Simulation summary

Co7Sb2O12 (C2, #5)
functional: r2SCAN+U
mean Bader charge (Co): 1.38 e
mean Bader charge (Sb): 3.00 e
mean Bader charge (O): -1.30 e

Mo4MnSiB2 (I4/mcm, #140)
functional: r2SCAN
largest spin moment within a sphere: 2.62 μB
best other order less best altermagnet: -1.7 meV per magnetic atom

Fr2CeAgCl6 (Fm-3m)
functional: r2SCAN+U
mean electron effective mass: 16.00 m_e

YSc2SnN (P4/mmm)
functional: r2SCAN
field gradient Vzz (Sn): 6.07 ×10²¹ V/m²
field gradient's asymmetry (Sn): 0.00
field gradient Vzz (N): -0.48 ×10²¹ V/m²
field gradient's asymmetry (N): 0.00
quadrupole coupling size (N): 0.236 MHz
highest NQR line (N): 0.177 MHz